| compound | symmetry | case | method | result |
|---|---|---|---|---|
| CuScO3 | Pnma | - | r2SCAN+U | density 5.30 g/cm³; energy above competing phases 103 meV/atom |
| MnSiN2 | I-42d | - | r2SCAN | largest atomic moment 3.80 μB; magnetisation 0.00 T; lead of parallel spins over the best other order -350 meV per magnetic atom |
| CsZnAl2As3 | P42/mmc | - | r2SCAN | magnetic moment 0.00 μB per atom |
| CsTl4Al5HfGe4O20 | P-4 | - | HSE06 | computed least direct gap 4.77 eV; density 4.60 g/cm³; energy above competing phases 38 meV/atom |
| Ca6SnS8 | Fm-3m | - | HSE06 | highest vibration at Γ, without the longitudinal shift, in HSE06 286 cm⁻¹; strength of the strongest infrared line in HSE06 2857 km/mol per formula unit; strength per volume of all the infrared lines in HSE06 17.43 km/mol per Å³; share of the strongest infrared line in the strength of all, in HSE06 45 % |
| SnBi4As3 | R3m | - | r2SCAN | magnetic moment 0.00 μB per atom |
| TmCr6GaGe5 | Pm | - | r2SCAN | bulk modulus 91 GPa |
| PaCoPb | F-43m | temperature: 900, bands: hse06, carriers: holes, doping: 19 | AMSET without the carriers' screening of phonons (r2SCAN's bands fitted to HSE06's, with spin-orbit coupling) | Seebeck coefficient with 10¹⁹ holes per cm³ at 900 K by AMSET 378 μV/K; peak power factor with holes at 900 K by AMSET 55.3 μW/(cm K²); peak power factor with holes at 900 K by AMSET along the best axis 55.3 μW/(cm K²); ratio of the best axis's peak power factor with holes at 900 K by AMSET to the worst axis's at that doping 1.0; peak figure of merit with holes at 900 K for an assumed lattice 1.90 |
| CaCoN | P42/mmc | - | r2SCAN | formation energy -0.72 eV per atom |
| TaW2Si5 | P4/mmm | (104) surface | r2SCAN | work function 4.49 eV |
| ternary skutterudite Ge3Ir2Se3 | - | - | derived from AMSET without the carriers' screening of phonons (r2SCAN's bands fitted to HSE06's, with spin-orbit coupling), and from the phonons' Boltzmann equation (r2SCAN) | peak figure of merit with electrons at 300 K for the calculated lattice 0.05 |
| Ba2Sr2Bi3SnO12 | R-3 | - | r2SCAN+rVV10 | volume 15.3 Å³ per atom |
| beryllium tungstate | P-43m | - | r2SCAN+U | computed least direct gap 4.47 eV; computed band gap with spin-orbit coupling 4.34 eV |
| Sr6ZrO8 | Fm-3m | - | HSE06 | lattice thermal conductivity in its best direction at 300 K by the Boltzmann equation in HSE06 4.46 W/(m K) |
| BiMgSbO6 | P42nm | carriers: electrons | PBEsol, with HSE06's band energies | electron mobility from full matrix elements, along the best axis 370 cm²/(V s); electron mobility in the basal plane, where the crystal is tetragonal, trigonal or hexagonal 280 cm²/(V s); electron mobility along c, where the crystal is tetragonal, trigonal or hexagonal 370 cm²/(V s); weighted electron mobility, the mobility times the density-of-states mass to the power 3/2 44 cm²/(V s); momentum relaxation time of electrons 50 fs; size of the Seebeck coefficient with 10¹⁸ electrons per cm³, by that model 280 μV/K |
| cryolite-type trisodium hexafluoromanganate | - | - | the spin-polarised Bethe-Salpeter equation (on G0W0's levels from HSE06) | energy of the lowest d-d exciton by the Bethe-Salpeter equation 0.58 eV |